Computed values

the gas-phase dissociative electron attachment e⁻ + Zr(vinyl)4 → Zr(vinyl)3⁻ (rearranged) + C2H3 was studied in B2GP-PLYP-D3(BJ)//ωB97X-D3(BJ) (remark: not checked against measurements; a ground state's spin is unsure), where its thermochemical threshold Eth(0 K) equals 2.82 eV.